Computed values

Within SCAN, a neutral aluminum vacancy defect (Vac_Al) (next to 6 Al, 2 Rh and 4 W) in W2RhAl5 in P4/mmm, tetragonal (32 atoms per supercell) is found to have an electronic DOS in a window of about ±0.4 eV centered on the Fermi energy of 0.593 states/eV per atom. Within DFT-HSE06, nickel replacing iron (Ni_Fe) in FeRh4Si2 in R-3m, rhombohedral (1 out of 4) is found to have an electronic DOS in a window of about ±0.4 eV centered on the Fermi energy of 0.244 states/eV per atom, a spin polarisation near the Fermi level of -10.45 %, a net magnetic moment of the simulation cell (spin only) of 15.26 μB and a maximum local spin moment of 3.594 μB. Within r2SCAN+SOC, TiCu2Al in P4mm is found to have an electronic DOS in a window of about ±0.4 eV centered on the Fermi energy of 0.426 states/eV per atom. Gallium replacing platinum (Ga_Pt) (site 1 of 3) in PtPdSi in Pm, monoclinic (1 out of 12) was studied in r2SCAN+SOC, where its electronic DOS in a window of about ±0.4 eV centered on the Fermi energy equals 0.169 states/eV per atom. S substituting for As (8-fold site) in KCd4As3 in R-3m (1 in 12) was studied in DFT-r2SCAN, where its electronic DOS in a window of about ±0.4 eV centered on the Fermi energy equals 0.111 states/eV per atom. Within r2SCAN+SOC, CaLaAl2Si2 in C2/m, monoclinic is found to have an electronic DOS in a window of about ±0.4 eV centered on the Fermi energy of 0.411 states/eV per atom. Within r2SCAN+SOC, a neutral platinum vacancy defect (Vac_Pt) in BaMg2PtSi in I4mm, tetragonal (25 atoms per supercell) (remark: doubtful: the average over energy may be far from the value at the Fermi level itself, and can even change the other way) is found to have an electronic DOS in a window of about ±0.4 eV centered on the Fermi energy of 0.394 states/eV per atom. Within HSE12, a neutral nitrogen vacancy defect (Va_N) (site 5 of 5) in Zr5V2C2N5 in P1, triclinic (28 atoms per supercell) (remark: doubtful: the cells may differ in a second way, such as a distortion that only some of them made, so their differences needn't come from the stated change) is found to have an electronic DOS in a window of about ±0.4 eV centered on the Fermi energy of 0.231 states/eV per atom. Within DFT-PBEsol, Cu3BiS4 in Pmn2_1, orthorhombic is found to have an electronic DOS in a window of about ±0.4 eV centered on the Fermi energy of 0.627 states/eV per atom. Gallium replacing tungsten (Ga_W) (site 1 of 3) in W3VS7Te in P3m1, trigonal (1 out of 12) was studied in HSE06+D3(BJ), where its electronic DOS in a window of about ±0.4 eV centered on the Fermi energy equals 0.122 states/eV per atom, its spin polarisation near the Fermi level equals -7.05 %, its net magnetic moment of the simulation cell (spin only) equals 4.437 μB and its maximum local spin moment equals 1.256 μB. Zr3TaCr8 in Cm, monoclinic was studied in vdW-DF-cx, where its electronic DOS in a window of about ±0.4 eV centered on the Fermi energy equals 0.747 states/eV per atom. A neutral aluminum vacancy defect (Vac_Al) (9-fold site) in BaPtAl6 in P4/mmm, tetragonal (32 atoms per supercell) was studied in DFT-HSE06, where its electronic DOS in a window of about ±0.4 eV centered on the Fermi energy equals 0.286 states/eV per atom. Al substituting for Mg (next to 12 Mg) in Mg14CuBi in P-6m2 (7.14% Al) was studied in DFT-PBEsol, where its electronic DOS in a window of about ±0.4 eV centered on the Fermi energy equals 0.402 states/eV per atom. A neutral lanthanum vacancy defect (Vac_La) (next to 1 Cu, 3 La and 12 Pd) in La3Pd8Cu in Cm, monoclinic (36 atoms per supercell) was studied in r2SCAN-L, where its electronic DOS in a window of about ±0.4 eV centered on the Fermi energy equals 0.465 states/eV per atom. Within PBEsol+D3(BJ), gallium replacing germanium (Ga_Ge) in Cu5Ge in R32, rhombohedral (1 out of 4) is found to have an electronic DOS in a window of about ±0.4 eV centered on the Fermi energy of 0.266 states/eV per atom. A neutral native carbon interstitial (C_i) in V5Al2C3 in R-3m, rhombohedral (40 atoms per supercell) was studied in DFT (LDA), where its electronic DOS in a window of about ±0.4 eV centered on the Fermi energy equals 0.546 states/eV per atom.